With HSE06-D3(BJ)//r2SCAN+rVV10, we obtain for the etch step (*O)2SiF2 + HF(g) → (*O)SiF3 + *OH (HF breaking the Si-O back bond, with a neighbouring group of the surface as the proton's relay; once the site has reacted with 1 HF) on a-SiO2 (1.4 free OH nm⁻²) (at the Si that starts bonded to F at 1.58, F at 1.58, O at 1.59 and O at 1.60 Å, whose 1.60 Å bond breaks, 1.45 nm² cell) (remark: r2SCAN+rVV10 missed its lab check on barriers; one patch of a glass that a learned potential made; one site of one small amorphous model; other bonds change too; the surface is metastable, as it has a lower form) an E(TS) − E(adsorbed reactants) of 1.42 eV, a transition state energy ETS referenced to the free reactants of 1.03 eV and a largest energy rise from any state to a later one on the reaction profile (overall barrier) of 1.42 eV.